* substitutional Cl on the O site in amorphous In-Zn-O (In:Zn = 2:1), O site with original O–In bond lengths of 2.13, 2.17, 2.18 and 2.24 Å, EF at the CBM, referenced to ½Cl2 and ½O2: r2SCAN (remark: a learned potential made the glass; not checked against measurements; one site in one model) charged-state formation energy (q = +1) 1.08 eV
* α-quartz SiO2, interstitial carbon (C_i), spin state with total moment 0 μB for defect charge +2 and 1 μB for defect charge +1: HISS (remark: the same atoms are lower as another defect; one charge is never the lowest (negative U); one vibration describes it poorly; such values missed their lab check) Huang-Rhys parameter for charge state +2, from the relaxed geometry of charge state +1 72, energy of the effective phonon mode at charge +2, 1D configuration coordinate for the +2/+1 transition 59 meV, Huang-Rhys parameter for charge state +1, from the relaxed geometry of charge state +2 45, energy of the effective phonon mode at charge +1, 1D configuration coordinate for the +2/+1 transition 49 meV
* the gas-phase reaction SiMe3(NEt2) + HF → SiMe2F(NEt2) + CH4: transition-state theory on ωB97M-V//PBE0-D3(BJ) (remark: not checked against measurements; the barrier from the reactants' complex may be much higher) base-10 logarithm of the per-molecule reaction rate in s⁻¹ at 200 °C and p(co-reactant) = 100 Pa -12.5, base-10 logarithm of the per-molecule reaction rate in s⁻¹ at 300 °C and p(co-reactant) = 100 Pa -9.9, base-10 logarithm of the per-molecule reaction rate in s⁻¹ at 400 °C and p(co-reactant) = 100 Pa -8.1
* gas-phase reaction MoO2Br2 + SiH(OSiH3)3 → MoH(O)2Br + SiBr(OSiH3)3, second reactant: a molecular model of a hydride; surface modeled: silica: ωB97X-D3(BJ) change in entropy from reactants to products at 298 K and 1 bar 19.0 J/(mol K), ΣZPE(products) − ΣZPE(reactants) -4.4 kJ mol⁻¹